First-principles data

PbVO3Cl (Pnma)
functional: DFT (r2SCAN)
E_f: -2.1 eV/atom

normal spinel magnesium aluminate
functional: vdW-DF2
longitudinal acoustic velocity (vL): 9.53 km s⁻¹
shear wave velocity: 5.44 km s⁻¹
ΘD: 823 K
experiment: longitudinal speed of sound = 10 km/s (298 K), transverse speed of sound = 5.522 km/s (spinel, single crystal, 298 K, natural spinel disordered by heat treatment, isotropic average from single-crystal elastic constants, resonant ultrasound), Debye temperature = 863 K (298 K, from elastic constants)

TiS3 (titanium trisulfide) (No. 11)
functional: hybrid DFT (HSE06)
calculated minimum direct band gap: 1.04 eV
experiment: band gap = 1.3 eV

FeGeH6O6 (No. 1)
functional: hybrid DFT (HSE06)
V/N: 8 Å3/atom